Simulation summary

AlAs [F-43m, cubic], Zn_i at the As-terminated core of the 90° Shockley partial, Burgers vector 1/6⟨112⟩, line along ⟨110⟩, glide plane (111), core structure: glide set, with the double-period reconstruction, one defect per 16.1 Å of line
functional: HSE06 on r2SCAN geometries
remark: not checked against measurements; includes the potential of a charged line, which depends on the cell
0/-2 charge-state transition energy at the dislocation core, referenced to the bulk valence band edge: 0.82 eV

ZnO [P6_3mc, hexagonal], Cu_Zn at an (a+c)-type threading mixed dislocation, 1/3⟨11-23⟩(1-100) slip system, dislocation line along [0001], lowest-energy core configuration found, 1 defect per 10.4 Å of dislocation length
functional: DFT-r2SCAN
remark: not checked against measurements
+1/0 charge-state transition energy in the bulk crystal, away from the dislocation, referenced to the bulk valence band edge: 0.09 eV